DFT results

SrRuSi₃ in No. 107
functional: HSEsol
calculated band gap: 0.00 eV